First-principles data

When (100) cleavage of boron nitride (F4̄3m) (interlayer spacing 0.90 Å at the cut, B termination on one face and N on the other) is calculated with r2SCAN meta-GGA, the rigid separation energy (at a rigid opening of 1.05 Å) is 13.987 J/m², the rigid separation energy (at a rigid opening of 1.4 Å) is 16.465 J/m², the rigid separation energy (at a rigid opening of 1.9 Å) is 17.690 J/m², the rigid separation energy (at a rigid opening of 2.6 Å) is 18.542 J/m² and the rigid separation energy (at a rigid opening of 3.6 Å) is 18.798 J/m². When (110) cleavage of zirconium nitride (Fm3̄m) (cleavage across an interplanar gap of 1.62 Å, exposing Zr and N atoms on each side) is calculated with r2SCAN meta-GGA (remark: r2SCAN probably overstates the clean faces' magnetism), the rigid separation energy (at a rigid opening of 0.15 Å) is 0.173 J/m², the rigid separation energy (at a rigid opening of 0.3 Å) is 0.595 J/m², the rigid separation energy (at a rigid opening of 0.45 Å) is 1.149 J/m², the rigid separation energy (at a rigid opening of 0.6 Å) is 1.752 J/m², the rigid separation energy (at a rigid opening of 0.8 Å) is 2.544 J/m² and the rigid separation energy (at a rigid opening of 1.05 Å) is 3.425 J/m². When (100) cleavage through a layer of substitutional Ta on Cu sites in copper (Fm3̄m) (Ta areal density 3.92 nm⁻², i.e. 1 per 4 in-plane primitive cells, uncharged cell, interlayer spacing 1.79 Å at the cut) is calculated with r2SCAN meta-GGA, the rigid separation energy (at a rigid opening of 0.25 Å) is 0.274 J/m², the rigid separation energy (at a rigid opening of 0.45 Å) is 0.718 J/m², the rigid separation energy (at a rigid opening of 0.61 Å) is 1.121 J/m², the rigid separation energy (at a rigid opening of 0.65 Å) is 1.223 J/m², the rigid separation energy (at a rigid opening of 0.9 Å) is 1.837 J/m² and the rigid separation energy (at a rigid opening of 1.4 Å) is 2.793 J/m². We ran r2SCAN meta-GGA on (101̄0) cleavage through a layer of substitutional F on N sites in tantalum nitride (P6̄m2) (WC structure type, 2.95 F/nm² = 1 per 4 primitive 2D cells, no net cell charge, interplanar spacing at the cut 1.70 Å, terminations N and Ta on the two faces) (remark: r2SCAN probably overstates the clean faces' magnetism) and found that its rigid separation energy (at a rigid opening of 0.25 Å) is 0.522 J/m², its rigid separation energy (at a rigid opening of 0.45 Å) is 1.350 J/m², its rigid separation energy (at a rigid opening of 0.54 Å) is 1.759 J/m², its rigid separation energy (at a rigid opening of 0.65 Å) is 2.258 J/m², its rigid separation energy (at a rigid opening of 0.9 Å) is 3.218 J/m² and its rigid separation energy (at a rigid opening of 1.4 Å) is 4.028 J/m². We ran r2SCAN meta-GGA on cleavage through a sheet of Mn on Ru sites in the (0001) plane of Ru (P63/mmc) (3.95 Mn per nm² or 1 per 4 primitive cells of the plane, neutral cell, cut between atomic planes 2.13 Å apart) (remark: r2SCAN probably overstates the clean faces' magnetism) and found that its rigid separation energy (at a rigid opening of 2.2 Å) is 5.021 J/m² and its rigid separation energy (rigidly separated, far apart) is 5.523 J/m². When cleavage through a sheet of Nb on Ti sites in the (100) plane of TiN (Fm-3m) (2.79 Nb per nm² or 1 per 4 primitive cells of the plane, neutral cell, cut between atomic planes 2.12 Å apart, with Ti and N outermost on both sides) is calculated with r2SCAN meta-GGA, the rigid separation energy (at a rigid opening of 0.25 Å) is 0.483 J/m², the rigid separation energy (at a rigid opening of 0.38 Å) is 0.896 J/m², the rigid separation energy (at a rigid opening of 0.45 Å) is 1.124 J/m², the rigid separation energy (at a rigid opening of 0.65 Å) is 1.728 J/m², the rigid separation energy (at a rigid opening of 0.9 Å) is 2.307 J/m² and the rigid separation energy (at a rigid opening of 1.4 Å) is 2.945 J/m². We ran r2SCAN meta-GGA on (0001) cleavage of pentatitanium trisilicide (P6₃/mcm) (Mn5Si3-type structure, cut between atomic planes 1.28 Å apart, with Ti outermost on one side and Ti and Si on the other) (remark: r2SCAN probably overstates the clean faces' magnetism) and found that its rigid separation energy (at a rigid opening of 0.15 Å) is 0.105 J/m², its rigid separation energy (at a rigid opening of 0.3 Å) is 0.369 J/m², its rigid separation energy (at a rigid opening of 0.45 Å) is 0.711 J/m², its rigid separation energy (at a rigid opening of 0.6 Å) is 1.104 J/m², its rigid separation energy (at a rigid opening of 0.65 Å) is 1.239 J/m² and its rigid separation energy (at a rigid opening of 0.8 Å) is 1.638 J/m².